Computed values

wurtzite aluminium nitride (space group P6₃mc), magnesium–hydrogen defect pair (Mg_{Al}–Hᵢ), charge -1, spin 1/2, about Cs symmetry
functional: HSE06 hybrid DFT
remark: this charge is never the stable one
net spin on all the Al atoms: 0.08 electrons
net spin on all the H atoms: 0.53 electrons
net spin on all the Mg atoms: 0.00 electrons
net spin on all the N atoms: 0.40 electrons